Simulation summary

Calculations on (001)-oriented polar orthorhombic HfO$_2$ (space group Pca2_1) between short-circuited (110)-oriented tungsten electrodes (8 cation planes thick, bcc W strained to fit the film, abrupt single-domain model, polarization counted from cubic fluorite, with 1/2 H added for each outermost cation at its top interface, polarized toward the top interface) with r2SCAN+rVV10 (remark: not checked against measurements) yield a bulk-normalized out-of-plane polarization at the film's midplane of 104 %.